Computed values

| Crystal | Symmetry | Case | Theory | Remark | Segregation energy per Mn atom from the bulk to the relaxed fracture surface (negative for an embrittler) [eV] | Relative change in relaxed W_sep vs. the pure crystal [%] |
|---|---|---|---|---|---|---|
| Cu | Fm-3m, no. 225 | decohesion at a (111) layer of manganese atoms substituting for copper, Mn coverage 9.04 atoms nm⁻² or 1 per 2 primitive 1×1 cells, no net cell charge, cleavage through a 2.06 Å interlayer gap | r²SCAN+rVV10 on r²SCAN geometries | the same calculation in r2SCAN missed its lab check | -0.06 | -2.3 |